Ba3Bi4O12 in Im-3, neutral O vacancy, 38-atom cell by GGA-PBEsol => mean outward shift of the defect site's first shell of neighbours 0.051 Å, largest shift of a host atom 0.500 Å
HfWZn4 in F-43m, #216, neutral Hf antisite on the Zn site, 24-site supercell, all Δμ = 0 relative to the elemental phases by LDA (remark: doubtful: it includes the strain energy of another functional's geometry) => formation energy 0.7 eV
CuCd6InO8 in P-42m, #111, Ga replacing Cd (site 3 of 3), substitution level 1/12 by N12 => density of states within about 0.4 eV of the Fermi level 0.210 states/eV per atom, net spin moment of the cell 0.001 μB, largest spin moment on one atom 0.000 μB
Li5PS in P4/mmm, #123, neutral P vacancy, 56-site supercell, all Δμ = 0 relative to the elemental phases by vdW-DF3-opt1 (remark: doubtful: it includes the strain energy of another functional's geometry) => formation energy 4.4 eV
PbFe2HfO6 in Amm2, #38 by r²SCAN (remark: not the ground state) => calculated widest gap near the Fermi level 0.951 eV, calculated gap between filled and empty levels 0.951 eV
(10-10) YZn2Ga surface in P63/mmc, #194, 7.4 Å thick film by r²SCAN => surface energy 1.4 J/m2
Hf2NbTe2 in I4/mmm, #139, sheet, number of layers: 1 by SCAN+rVV10 (remark: doubtful) => density of states within about 0.2 eV of the Fermi level 0.550 states/eV per atom
In2TeSe in P-3m1, #164, sheet, number of layers: 1 by evGW0@r2SCAN => calculated band gap 2.7 eV
SrO2 in Pnma by GGA-PBEsol => onset of strong absorption (10 per μm) 5.456 eV, reflectance at 589 nm 8.275 %, refractive index at 589 nm 1.808, extinction coefficient at 589 nm 0.000, refractive index at 193 nm 2.138, extinction coefficient at 193 nm 0.256
Co2B in I4/mcm, #140, Al replacing B, substitution level 1/8 by PET-OMat-S (machine-learned potential) => substitution energy 1.6 eV
AuInSn in P63mc, #186 by r2SCAN+SOC => density of states within about 0.4 eV of the Fermi level 0.393 states/eV per atom
LiFePb2O6, (010) film, thickness ≈ 8 Å, indices referred to the ordered cell, Zr substituted for the outermost Pb by GGA-PBEsol => work function 5.0 eV
Ca6Zn5Sn in Immm, #71 by rVV10 (remark: doubtful: it includes the strain energy of another functional's geometry) => formation energy -0.4 eV/atom
(100) Li2ZnSiS4 surface in I-4, #82, 5.5 Å thick film by r2SCAN+D4 => surface energy 0.7 J/m2
YNi2In in P63/mmc, (10-10) surface, 3.8 Å film by GGA-PBEsol => density of states within about 0.2 eV of the Fermi level 0.735 states/eV per atom
PdAu in R-3m, #166, Ag replacing Au, substitution level 1/16 by PET-OMat-S (machine-learned potential) => substitution energy 0.0 eV